First-principles data

crystal  space group  theory  result
K2Na4(O2)3  P-6m2  HSE06  volume per atom 14.6 A^3/atom
Cs3OBr  P63/mmc, no. 194  r2SCAN+rVV10  E_f -1.58 eV atom⁻¹